First-principles data

a-SiO₂ with 4.1 F/nm², ligand transfer F* + HI → I* + HF, which hands I to a top Si atom (originally bonded to 3 O and 1 F), periodic surface cell, 1.45 nm² in area
functional: HSE06-D3(BJ)//r²SCAN+rVV10
remark: not checked against measurements; one patch of a glass that a learned potential made; the surface is metastable, as it has a lower form
reactant adsorption energy before reaction (negative means binding): -0.39 eV
ΔE_rxn (separated reactants → separated products): 0.63 eV
ΔE from separated reactants to adsorbed products, prior to desorption: 0.46 eV
product desorption energy: 0.16 eV

hydroxylated α-Al2O3(0001), with 15.3 bridging OH per nm², reaction O-AlEt2* + OH → O-AlEt(OH)* + Et (ligand's substitution by a radical; following O-H* + AlEt3 → O-AlEt2* + C2H6; the grafted Al is bonded to one O and one OH of the surface), 1.37 nm² cell
functional: HSE06-D3(BJ)//r²SCAN+rVV10
remark: not checked against measurements; an electron probably moves on adsorption; the surface has already gained unpaired spins
reactant adsorption energy (negative if bound): -1.96 eV

H-terminated Si(110) (one H per surface Si atom), etch step (*Si)(*SiH)2Si• + CH3F(g) → (*Si)(*SiH)2SiF + CH3(g) (the dangling bond taking F from CH3F), simulation box with 1.25 nm² in-plane area
functional: HSE06-D3(BJ)//r²SCAN+rVV10 with a ωB97M-V cluster correction
remark: not checked against measurements
E_ads of the reactant (negative if bound): -0.14 eV
ΔE (separated reactants → separated products): -0.93 eV
reaction energy before product desorption (relative to isolated reactants): -1.06 eV
desorption energy of the gas-phase product: 0.13 eV

H-covered Ge(110) surface, apart from the reacting sites, reaction PCl3(g) → PCl2* + Cl* (dissociative adsorption) at two bonded surface atoms (bare Ge and bare Ge), slab model with a 1.36 nm² lateral cell
functional: r²SCAN+rVV10
remark: not checked against measurements
reactant adsorption energy (negative if bound): -0.59 eV
overall reaction energy, from the separated reactants to the product: -2.28 eV

fluorinated wurtzite ZnO(10-10), with 11.9 F per nm², ligand transfer F* + SnCl2 → Cl* + SnFCl, which hands Cl to a top Zn atom (originally bonded to 4 F and 1 O), 1.34 nm² cell
functional: r²SCAN+rVV10
remark: not checked against measurements; the surface is metastable, as it has a lower form
reactant adsorption energy before reaction (negative means binding): -1.49 eV
ΔE_rxn (separated reactants → separated products): -0.34 eV
ΔE from separated reactants to adsorbed products, prior to desorption: -1.94 eV
product desorption energy: 1.60 eV

amorphous Si₃N₄ slab bearing 4.3 NH₂ and 4.3 NH per square nanometer of surface, etch step (*N)2(*NH)Si(NH2) + HF(g) → (*N)2(*NH)SiF + NH3(g) (HF replacing NH2, with a neighbouring group of the surface as the proton's relay), at the Si atom initially coordinated to four N atoms at 1.71, 1.71, 1.81 and 1.85 Å, breaking the 1.71 Å bond, 1.16 nm² supercell
functional: r²SCAN+rVV10
remark: not checked against measurements; a proton is already shared or passed in the adsorbed state; one patch of a glass that a learned potential made; one site of one small amorphous model; the surface is metastable, as it has a lower form
E_ads of the reactant (negative if bound): -0.93 eV

adsorbate-free In₀.₅Ga₀.₅As(110), reaction AsH3(g) → AsH2* + H* (dissociative adsorption; AsH2 goes to the Ga atom and H to the As atom) at two bonded surface atoms (bare Ga and bare As), slab model with a 1.46 nm² lateral cell
functional: rev-vdW-DF2//r²SCAN+rVV10
remark: not checked against measurements; one random arrangement of the alloy
reactant adsorption energy (negative if bound): -0.47 eV
overall reaction energy, from the separated reactants to the product: -0.15 eV
E_rxn at the most stable site found (product vs. separated reactants): -0.57 eV

hydroxylated bixbyite In2O3(111), with 3.4 bridging OH per nm², reaction O-H* + Zr(NMe2)4 → O-Zr(NMe2)3* + HNMe2 (first ligand exchange), 1.78 nm² cell
functional: rev-vdW-DF2//r²SCAN+rVV10
remark: not checked against measurements
reactant adsorption energy (negative if bound): -1.80 eV
ΔE_rxn from the separated reactants to the separated products: -1.52 eV
energy of the adsorbed products relative to the separated reactants, before desorption: -2.22 eV
desorption energy of the gaseous product: 0.70 eV

otherwise clean InN(11-20), reaction H2O(g) + H* → OH* + H2(g) (exchange with a surface group; the molecule's H atom bonds to the surface group's H atom, and the rest of the molecule stays on the surface) at a surface In atom, 1.40 nm² cell
functional: r²SCAN+rVV10
remark: not checked against measurements
reactant adsorption energy (negative if bound): -1.54 eV
ΔE_rxn from the separated reactants to the separated products: -0.02 eV
energy of the adsorbed products relative to the separated reactants, before desorption: -0.16 eV
desorption energy of the gaseous product: 0.14 eV

otherwise uncovered (110) surface of InAs, reaction AsH2C(CH3)3(g) + CH3* → AsHC(CH3)3* + CH4(g) (exchange with a surface group; the molecule's H atom bonds to the surface group's C atom, and the rest of the molecule stays on the surface) at a surface In atom, H* on an As next to the site, 1.57 nm² cell
functional: r²SCAN+rVV10
remark: not checked against measurements
reactant adsorption energy (negative if bound): -1.01 eV
ΔE_rxn from the separated reactants to the separated products: -1.15 eV
energy of the adsorbed products relative to the separated reactants, before desorption: -1.38 eV
desorption energy of the gaseous product: 0.23 eV

H-terminated Ge(001)-(2×1), reaction SnH4(g) + H* → SnH3* + H2(g) (exchange with a surface group; the two bonds swap partners) at a surface Sn atom next to Ge, slab model with a 2.56 nm² lateral cell
functional: ωB97M-V//r²SCAN+rVV10
remark: not checked against measurements
reactant adsorption energy (negative if bound): -0.32 eV
ΔE_rxn from the separated reactants to the separated products: -0.75 eV
energy of the adsorbed products relative to the separated reactants, before desorption: -0.82 eV
desorption energy of the gaseous product: 0.07 eV